compound	space group	case	theory	remark	result
gas-phase reaction Cr(PF3)3⁻ → Cr(PF3)2⁻ + PF3	-	-	ωB97M-V//ωB97X-D3(BJ)	not checked against measurements; a ground state's spin is unsure	dissociation energy at 0 K 1.34 eV
dissociative electron ionisation of an isolated MoO2Cl2(OH2) molecule giving neutral MoOCl2(OH2), O⁺ and 2 outgoing electrons	-	-	PBE0-D3(BJ)//ωB97X-D3(BJ)	not checked against measurements	thermochemical threshold energy at 0 K 19.24 eV
NH2 adsorbed on Si(100)-(2×1), with one NH2 and one H on each dimer, and every NH2 on the same side of the row	-	coverage 0.85 per nm², intact	rev-vdW-DF2//r²SCAN+rVV10	not checked against measurements; at best metastable, as a reacted form is lower in r2SCAN+rVV10; a bond of the surface opens	adsorption energy (negative if bound) -1.90 eV
α-Al2O3	#167	interstitial Fe, charge +2, no free-carrier scattering, 1e20 defects/cm³	HSE06 (partly with r²SCAN force constants) + T-matrix and Boltzmann transport	the same calculation in r2SCAN missed its lab check on dopants that give free carriers; the defect's scattering is probably a little low	mean phonon-defect scattering rate (2 THz) 1.1 ns⁻¹; mean phonon-defect scattering rate (3 THz) 6.0 ns⁻¹; mean phonon-defect scattering rate (4 THz) 21 ns⁻¹; mean phonon-defect scattering rate (6 THz) 160 ns⁻¹; mean phonon-defect scattering rate (8 THz) 190 ns⁻¹; mean phonon-defect scattering rate (12 THz) 190 ns⁻¹
gas-phase dissociation ZnEt(tBu) → Zn(tBu) + C2H5	-	-	r²SCAN-D4//ωB97X-D3(BJ)	not checked against measurements	bond dissociation energy at 0 K 2.41 eV
CNH2* dissociation to CNH* + H* on the IrAl(110) surface exposing both Al and Ir	-	-	harmonic transition-state theory on rev-vdW-DF2	this method missed its lab check on barriers	log10 of the forward rate constant in s⁻¹ (200 °C) 1.0; log10 of the forward rate constant in s⁻¹ (300 °C) 3.1; log10 of the forward rate constant in s⁻¹ (400 °C) 4.6; log10 of the backward rate constant in s⁻¹ (300 °C, per site at unit coverages) -0.9
Ga2O3 (amorphous)	-	O atom (bonded to 3 Ga; 2.98 Å from the defect) at an O vacancy (charge 0; the missing O was bonded to 3 Ga; nearest metals Ga at 1.6 Å, Ga at 1.6 Å, Ga at 3.0 Å, Ga at 3.1 Å and Ga at 3.8 Å)	LAK on r²SCAN geometries	such values missed their lab check; a learned potential made the glass	quadrupole coupling C_Q of ¹⁷O 6.21 MHz
gaseous Ge(O)Me2	-	name: dimethyloxogermanium	PBE0-D3(BJ)//ωB97X-D3(BJ)	not checked against measurements	vertical ionization energy 8.97 eV; adiabatic ionization energy 8.65 eV; adiabatic electron affinity 0.70 eV; anion vertical detachment energy 1.61 eV